Calculations on orthorhombic rhodium vanadate (Cmmm, no. 65) with r2SCAN yield a max. atomic moment of 0.39 Bohr magnetons, a spontaneous magnetization of 0.04 T, an abs(P(E$_F$)) of 55 % and an energy of the lowest non-ferromagnetic order relative to the ferromagnetic state of 6 meV per magnetic atom.